Computed values

Calculations on Sm2Be2GeO7 (P-421m) with r2SCAN meta-GGA yield an average on-site IFC (Sm) of 226 N/m, an average on-site IFC (Be) of 267 N/m, an average on-site IFC (Ge) of 623 N/m and an average on-site IFC (O) of 256 N/m.
With r2SCAN+U, we obtain for ScGaCr2O6 (R3) an average on-site IFC (Sc) of 269 N/m, an average on-site IFC (Ga) of 253 N/m, an average on-site IFC (Cr) of 361 N/m and an average on-site IFC (O) of 229 N/m.
Calculations on Ca$_2$BaSbP (P4mm, tetragonal) with r2SCAN+rVV10 yield an average on-site IFC (Ba) of 45 N/m, an average on-site IFC (Ca) of 85 N/m, an average on-site IFC (Sb) of 57 N/m and an average on-site IFC (P) of 113 N/m.
Calculations on NZP-type KHf$_2$P$_3$O$_{12}$ with r2SCAN meta-GGA yield an average on-site IFC (K) of 34 N/m, an average on-site IFC (Hf) of 419 N/m, an average on-site IFC (P) of 1032 N/m and an average on-site IFC (O) of 358 N/m.
With r2SCAN meta-GGA, we obtain for Ba2MgF6 (P-3m1) an average on-site IFC (Ba) of 102 N/m, an average on-site IFC (Mg) of 212 N/m and an average on-site IFC (F) of 84 N/m.
With r2SCAN meta-GGA, we obtain for WAl$_2$O$_6$ (P4$_2$/mnm, tetragonal) an average on-site IFC (Al) of 283 N/m, an average on-site IFC (W) of 662 N/m and an average on-site IFC (O) of 280 N/m.
With r2SCAN+U, we obtain for double perovskite RuNiLa$_2$O$_6$ an average on-site IFC (La) of 164 N/m, an average on-site IFC (Ni) of 187 N/m, an average on-site IFC (Ru) of 482 N/m and an average on-site IFC (O) of 155 N/m.
Calculations on Au$_2$ZnF$_8$ (P2$_1$/c, monoclinic) with r2SCAN meta-GGA yield an average on-site IFC (Zn) of 157 N/m, an average on-site IFC (Au) of 559 N/m and an average on-site IFC (F) of 152 N/m.
With r2SCAN+U, we obtain for Fe10O11 (P-1) an average on-site IFC (Fe) of 163 N/m and an average on-site IFC (O) of 151 N/m.
Calculations on BaTiN2 (P4/nmm, No. 129) with r2SCAN meta-GGA yield an average on-site IFC (Ba) of 92 N/m, an average on-site IFC (Ti) of 370 N/m and an average on-site IFC (N) of 187 N/m.
With r2SCAN+rVV10, we obtain for GaBa$_2$SbO (P2$_1$/m, monoclinic) an average on-site IFC (Ba) of 71 N/m, an average on-site IFC (Ga) of 115 N/m, an average on-site IFC (Sb) of 72 N/m and an average on-site IFC (O) of 109 N/m.
With r2SCAN meta-GGA, we obtain for NdNi2Ge2 (I4/mmm, No. 139) an average on-site IFC (Nd) of 107 N/m, an average on-site IFC (Ni) of 106 N/m and an average on-site IFC (Ge) of 152 N/m.
With r2SCAN+rVV10, we obtain for Bi$_2$Ba$_2$S$_5$ (C2/m, monoclinic) an average on-site IFC (Ba) of 65 N/m, an average on-site IFC (Bi) of 94 N/m and an average on-site IFC (S) of 68 N/m.
Calculations on germanium phosphide (R3m, rhombohedral) with r2SCAN+rVV10 yield an average on-site IFC (Ge) of 215 N/m and an average on-site IFC (P) of 178 N/m.
With r2SCAN meta-GGA, we obtain for NbCu$_3$Se$_3$S (R3m, rhombohedral) an average on-site IFC (Cu) of 76 N/m, an average on-site IFC (Nb) of 370 N/m, an average on-site IFC (Se) of 145 N/m and an average on-site IFC (S) of 161 N/m.
Calculations on VCu$_3$SeS$_3$ (R3m, rhombohedral) with r2SCAN meta-GGA yield an average on-site IFC (Cu) of 95 N/m, an average on-site IFC (V) of 354 N/m, an average on-site IFC (Se) of 154 N/m and an average on-site IFC (S) of 172 N/m.
With r2SCAN+rVV10, we obtain for γ-Sr$_2$GeSe$_4$ an average on-site IFC (Sr) of 66 N/m, an average on-site IFC (Ge) of 219 N/m and an average on-site IFC (Se) of 103 N/m.
Calculations on nickel chromite (Ima2, orthorhombic) with r2SCAN+U yield an average on-site IFC (Ni) of 188 N/m, an average on-site IFC (Cr) of 379 N/m and an average on-site IFC (O) of 240 N/m.
With r2SCAN+U, we obtain for Co$_4$Cu$_3$LaO$_{12}$ (Im$\bar{3}$, cubic) an average on-site IFC (La) of 267 N/m, an average on-site IFC (Cu) of 384 N/m, an average on-site IFC (Co) of 407 N/m and an average on-site IFC (O) of 258 N/m.
Calculations on Ba3BP3O12 (Ibca) with r2SCAN meta-GGA yield an average on-site IFC (Ba) of 91 N/m, an average on-site IFC (B) of 522 N/m, an average on-site IFC (P) of 1025 N/m and an average on-site IFC (O) of 356 N/m.
With r2SCAN meta-GGA, we obtain for sodium indium tungstate (P2/c, monoclinic) an average on-site IFC (Na) of 56 N/m, an average on-site IFC (In) of 250 N/m, an average on-site IFC (W) of 771 N/m and an average on-site IFC (O) of 265 N/m.
Calculations on GaMgAgTe$_3$ (Cm, monoclinic) with r2SCAN+rVV10 yield an average on-site IFC (Ag) of 53 N/m, an average on-site IFC (Mg) of 83 N/m, an average on-site IFC (Ga) of 119 N/m and an average on-site IFC (Te) of 110 N/m.
With r2SCAN meta-GGA, we obtain for CuInO$_5$P (Pnma, orthorhombic) an average on-site IFC (Cu) of 208 N/m, an average on-site IFC (In) of 267 N/m, an average on-site IFC (P) of 990 N/m and an average on-site IFC (O) of 318 N/m.
With r2SCAN meta-GGA, we obtain for V$_3$Te (Pm$\bar{3}$n, cubic) an average on-site IFC (V) of 178 N/m and an average on-site IFC (Te) of 243 N/m.